crystal  space group  system  theory  remark  result
monoclinic ZrO2  P2_1/c  Cl incorporated on the O sublattice adjacent to Sr incorporated on the Zr sublattice, charge -1, on the O site with 3 Zr at 2.05 to 2.16 Å, atom: Cl with 4 Zr at 2.45 to 3.27 Å, 9 O at 2.60 to 3.02 Å and 1 Sr at 2.75 Å, part of the defect  r2SCAN  -  QTAIM atomic charge of Cl in the ground state -0.71 e
the reaction HfI4(g) + 1/2 H2(g) + NH3(g) → HfN(s) + 4 HI(g)  -  -  r²SCAN+rVV10//rev-vdW-DF2  this method missed its lab check, putting depositions too far uphill  electronic energy change of the reaction, ΔE 2.36 eV; reaction free energy at 200 °C with each gas at 1 bar 1.14 eV; reaction free energy at 300 °C with each gas at 1 bar 0.97 eV; reaction free energy at 400 °C with each gas at 1 bar 0.79 eV
corundum (Al2O3)  -  C incorporated on the Al sublattice adjacent to Hf incorporated on the Al sublattice, charge +2, atom: C with 3 O at 1.30 Å, part of the defect  HSE06 ΔSCF on r²SCAN geometries  such values missed their lab check  C 1s binding energy minus that of carbon substituting for aluminum in charge state +1 0.28 eV
reactant complex of the gas-phase oxygen transfer Ru(CH2CHCHCH2)(CO)2 + N2O → RuO(CH2CHCHCH2)(CO)2 + N2  -  2S+1 = 1  ωB97X-D3(BJ)  -  N–O separation for the bond that undergoes scission in the reaction 1.19 Å; Mayer bond order of the reaction's scissile N–O bond 1.48; Ru-O bond distance (bond that forms during the reaction) 2.43 Å; Mayer bond order of the Ru–O bond formed in the reaction 0.14
2H-AlN  -  Ca incorporated on the Al sublattice adjacent to a H interstitial, net spin moment: 1 μB for charge +1, 0 μB for charge 0  HSE06  -  (+/0) defect level above the top of the valence band 0.49 eV; donor ionization energy (+/0) 5.10 eV
beta-Ga2O3  C2/m  Zn on Ga's site next to Zr on Ga's site, in its lowest form at each charge  HSE06  the supercell may bias an open shell's anisotropy; not checked against measurements  strain derivative of the defect formation energy, dE_f/dε, for biaxial tension in the (001) plane, q = +1, E_F at the VBM -250 meV/%; slope of defect formation energy vs. tensile strain, uniaxial stress along [100], charge +1, Fermi level at the valence band edge -77 meV/%
bare anatase TiO2(101)  -  ordered monolayer of the thiol C6HF5S (R-SH → RS* + H*, R = pentafluorophenyl, H* on a surface anion), 3.45 molecules per nm², 2 per cell  rev-vdW-DF2  not checked against measurements  energy of reaction per attached molecule starting from the unfunctionalised substrate and the gas (negative if downhill) -0.94 eV; ΔE_rxn per unit area (vs uncoated surface + gas, negative if exothermic) -3.2 eV/nm²
baddeleyite-type HfO2  -  Mg incorporated on the Hf sublattice adjacent to Ta incorporated on the Hf sublattice, charge 0, spin 1/2, about C1 symmetry, nucleus: Ta with 7 O at 1.88 to 2.27 Å, part of the defect, 3.72 Å from the atom with the most spin  HSE06  transition-metal guests' couplings missed their lab check; this charge is never the stable one; the PAW potential made test molecules' isotropic parts too large; the isotropic part lacks core polarization; in a test radical the isotropic part was over 25% off the all-electron value  principal ¹⁸¹Ta HFCC (lowest in magnitude) -0.94 MHz; intermediate-magnitude principal value of the ¹⁸¹Ta hyperfine coupling tensor -1.10 MHz; tantalum-181 principal hyperfine parameter of greatest magnitude -1.33 MHz
Mn_3 on clean NiAl(110)  -  lowest in energy among the flat-lying isomers  r²SCAN+rVV10  -  minimum Mn–Mn distance within the cluster 2.83 Å; min. distance to a surface nickel atom 2.46 Å; cluster net charge from Bader analysis 0.89 e; m_s of the cluster (Hirshfeld, net) 4.4 μB; energy to detach the cluster from the support with its shape held frozen (positive if bound) 6.95 eV
gaseous AlH2(iPr)  -  name: dihydrido(isopropyl)aluminium  G0W0@ωB97X-D3(BJ)//ωB97X-D3(BJ)  -  binding energy of occupied level 1, counted from the highest, with levels of like energy grouped 9.7 eV
the reaction Cu(dmap)2* → Cu(CH3N(CH3)CH2CH(CH2)O)(dmap)* + H* on Al-terminated θ-CuAl2(001) precovered with 2.7 CH3CH(CH2)CH3 per nm²  -  1.83 nm² cell, dmap: 1-dimethylamino-2-propoxide  optB88-vdW//rev-vdW-DF2  the same calculation in rev-vdW-DF2 missed its lab check on clean surfaces' barriers; the surface itself rearranges; the layer rearranges into a higher form than its reference, and a lower one may exist; the search may have missed a lower arrangement of the layer; it binds differently on the clean surface  transition-state destabilisation relative to the clean surface, both energies referenced to the gas (positive = less stable) 0.45 eV
interstitial H in non-crystalline In-Sc oxide of metal ratio In:Sc = 5:1  -  mean of the values at the individual sites  HISS  a learned potential made the glass; not checked against measurements; leaves out levels buried in the valence band, so may be too shallow; some of its traps are shallow in r2SCAN, and may ionise in a larger cell  filled defect level E_d − E_CBM (Kohn-Sham), charge -1, as a hydroxyl beside two trapped electrons -1.31 eV